## Sr4CaAl9 (No. 166)
DFT (PBEsol) results
C33: 97.33 GPa
C44: 27.97 GPa
ν_VRH: 0.212

## Sc3Ru2Au (No. 123), (101) surface plane, t_film = 12.3 Å
HISS results
remark: doubtful: it includes the strain energy of another functional's geometry
specific surface energy: 2.19 J/m2

## MnPt8 (No. 139)
PET-OMat-S (machine-learned potential) results
C44: 86.71 GPa
ν_VRH: 0.363
isotropic aggregate VP: 3.883 km s⁻¹
polycrystalline transverse sound velocity: 1.801 km s⁻¹
θD from elastic constants: 242.9 K

## Na2Cu2CrTe4 (C2/m), (010) surface, 5.9 Å film
DFT (PBEsol) results
D(E) averaged from about 0.2 eV below to about 0.2 eV above EF: 0.244 states/eV per atom
spin polarization around the Fermi energy: 93.77 %
largest single-site spin moment (m_max): 3.352 μ_B

## MnCoSn4 (No. 12), Co-site Rh, 1 out of 4
DFT (PBEsol) results
D(E) averaged from about 0.4 eV below to about 0.4 eV above EF: 0.571 states/eV per atom
total spin magnetic moment of the cell: 0.087 μ_B
largest single-site spin moment (m_max): 3.411 μ_B

## Ba2VN3 (No. 63), N-site S (6-fold site), 1 out of 18
r2SCAN+rVV10 results
substitution energy E_sub: 0.64 eV

## LaZnAl (Imm2), (100) surface, 6.9 Å film
r2SCAN+D4 results
specific surface energy: 1.25 J/m2

## MoCo2Al (No. 123), (110) surface plane, t_film = 5.7 Å
DFT (r2SCAN) results
D(E) averaged from about 0.2 eV below to about 0.2 eV above EF: 0.947 states/eV per atom

## AlB2-type yttrium diboride (No. 191)
HSEsol results
calculated electronic band gap: 0.00 eV
observed: band gap = 0 eV (metallic, no gap)

## Ga4Al2N3AsP2 (No. 146)
DFT (r2SCAN) results
ΔHf: -0.47 eV/atom

## Hf2Zr2TaS10 (P-3m1), neutral O interstitial, 45-atom cell
DFT (r2SCAN) results
D(E) averaged from about 0.4 eV below to about 0.4 eV above EF: 0.195 states/eV per atom

## InGa2Al2P5 (No. 119)
r2SCAN+D3(BJ)-ATM results
ΔHf: -0.56 eV/atom

## GaAl2Te3 (No. 12)
HSE06+D3(BJ) results
calculated minimum direct band gap: 2.109 eV

## c-zirconium(IV) nitride (No. 220), Zr-site Cu, 16.7% Cu-doped
hybrid DFT (HSE06) results
calculated widest band gap in the vicinity of the Fermi level: 0.884 eV
calculated energy gap between occupied and unoccupied states: 0.000 eV
observed: undoped Zr3N4 (cubic (c-Zr3N4), I-43d): band gap = 1.6 eV

## Sr2NiTaO6 (No. 87), neutral O vacancy (6-fold site), 40-atom supercell, referenced to the pure elements
DFT (r2SCAN) results
energy of formation: 2.30 eV

## Ba2ZnO3 (No. 15), Zn-site Co, 1 out of 4
r2SCAN+rVV10 results
total spin magnetic moment of the cell: 3 μ_B
largest single-site spin moment (m_max): 2.409 μ_B

## FrK2As (No. 225), (110) surface plane, t_film = 5.9 Å
PET-MAD-S 1.6 (machine-learned potential) results
specific surface energy: 0.09 J/m2

## FeCo2Pt (I-4m2)
DFT (PBEsol) results
atomic volume: 11.9 Å3/atom

## Hf5ZrO6 (No. 174)
hybrid DFT (HSE06) results
formation energy referenced to the P-62m phases of ZrO and HfO: -4.260 meV per atom

## Bi4As4Se8TeS3 (Pm)
HSE06+D3(BJ) results
remark: doubtful: it includes the strain energy of another functional's geometry
formation energy referenced to the R-3m phases of BiAsSe2Te and BiAsSe2S: 4.914 meV per atom

## MgAl2O4 (Cmcm), C substituting for O (next to 3 Al), 6.25% C
hybrid DFT (HSE06) results
remark: doubtful: two programs disagree under PBEsol
largest single-site spin moment (m_max): 1.048 μ_B

## ZrIBr2 (Amm2), Te substituting for Br (site 1 of 3), 1 in 16
HSE06+D3(BJ) results
remark: doubtful: it includes the strain energy of another functional's geometry
substitution energy E_sub: 1.42 eV

## PdCo2Ge2 (No. 127), (100) surface plane, t_film = 10.2 Å
DFT (LDA) results
remark: doubtful: it includes the strain energy of another functional's geometry
specific surface energy: 2.45 J/m2

## trivanadium heptoxide (No. 59)
PBEsol+DMFT results
largest lasting magnetic moment of any d shell in the paramagnetic regime: 0.966 μ_B
largest equal-time local magnetic moment of any d shell: 1.661 μ_B

## SnGe7 (C2/m), neutral Ge vacancy (site 5 of 5), 32-atom cell, Ge-rich
DFT (PBEsol) results
remark: doubtful: a label or description may not fit the structure that was computed
energy of formation: 1.68 eV

## Hf2TaGe6 (C222), (001) surface, 6.9 Å film
hybrid DFT (HSE06) results
calculated electronic band gap: 0.00 eV

## NiGaO3 (No. 148), (001) surface plane, t_film = 8.8 Å
DFT (r2SCAN) results
specific surface energy: 1.05 J/m2

## W2Cu3Pt9Ni2 (No. 42)
MACE-MPA-0 (machine-learned potential) results
atomic volume: 14.4 Å3/atom

## Li3Tl (No. 225), Tl-site Sn, 1 out of 8
MS1 results
remark: doubtful: it includes the strain energy of another functional's geometry
substitution energy E_sub: -0.45 eV

## HfNi4Al3 (No. 123), Al-site Pb (site 3 of 3), 1 out of 12
r2SCAN+SOC results
remark: doubtful: it includes the strain energy of another functional's geometry
substitution energy E_sub: 2.70 eV

## Y3PdAl3Si2 (No. 189)
HSEsol results
calculated electronic band gap: 0.00 eV

## Al2BAs3, (010) film, about 11 Å thick (on the ordered crystal's own axes)
HSE12s results
calculated electronic band gap: 1.16 eV